Simulation summary

* SrPd3Ag2 in P6/mmm: r2SCAN meta-GGA volume 19.6 Å³/atom
* Ba2MnNbO6 in Pnma, orthorhombic: r²SCAN+U volume 13.5 Å³/atom
* AlCl5Hg in P-1, triclinic: r²SCAN+rVV10 volume 28.1 Å³/atom
* SrCa2GeO in P4/mmm: r2SCAN meta-GGA volume 22.5 Å³/atom
* Sr6Zn2Al in Immm: r2SCAN meta-GGA volume 38.2 Å³/atom
* La5STe4 in I4/mmm, tetragonal: r²SCAN+rVV10 volume 32.1 Å³/atom
* Cl6LiRb2Y in P2_1/c, monoclinic: r²SCAN+rVV10 volume 26.9 Å³/atom
* KCoTaS3 in P21/m: r2SCAN meta-GGA volume 20.4 Å³/atom